* slab model of the tetragonal HfO2 (001) surface (P42/nmc, free-standing, 6 cation layers), indexed with a = 3.6 Å, b = 3.6 Å, c = 5.2 Å, coverage of 4 H2O per 25 Å² on each surface: r²SCAN+rVV10 (remark: not checked against measurements; the film left that phase as it relaxed, and what it became depends on the search; some molecules are loosely bound and turn easily; sensitive to the arrangement of H) mean bond length of O bound to 3 cations (at the face with the higher vacuum level) 2.12 Å, mean Bader charge of O bound to 3 cations (at the face with the higher vacuum level) -1.33 e, mean bond length of OH bound to 1 cation (at the face with the higher vacuum level) 2.10 Å, mean Bader charge of OH bound to 1 cation (at the face with the higher vacuum level) -0.69 e, mean bond length of OH bound to 2 cations (at the face with the higher vacuum level) 2.14 Å, mean Bader charge of OH bound to 2 cations (at the face with the higher vacuum level) -0.67 e
* substrate-free ZrO2 film with a thickness of 8 cation layers, cut parallel to the (011) plane of the polar Pca21 crystal, polar along c, both faces bare and identified by their as-cleaved polarity: r²SCAN+rVV10 (remark: not checked against measurements; the film left that phase as it relaxed, and what it became depends on the search) mean bond length of O bound to 3 cations (at the polarization's negative face) 2.16 Å, mean Bader charge of O bound to 3 cations (at the polarization's negative face) -1.32 e
* substrate-free Hf0.5Zr0.5O2 film with a thickness of 4 cation layers, cut parallel to the (100) plane of the polar Pca21 crystal, P_s along c, interleaved Hf and Zr atomic layers, double-sided H2O adsorption, 2 per side per 26 Å² cell: r²SCAN+rVV10 (remark: not checked against measurements) mean bond length of O bound to 3 cations (at the polarization's positive face) 2.13 Å, mean Bader charge of O bound to 3 cations (at the polarization's positive face) -1.33 e, mean bond length of OH bound to 1 cation (at the polarization's positive face) 2.08 Å, mean Bader charge of OH bound to 1 cation (at the polarization's positive face) -0.70 e, mean bond length of OH bound to 2 cations (at the polarization's positive face) 2.15 Å, mean Bader charge of OH bound to 2 cations (at the polarization's positive face) -0.67 e